{"formula": "AlMo", "sg": "P6̄m2, No. 187", "xc": "DFT (LDA)", "volume [Å³ per atom]": 15.0}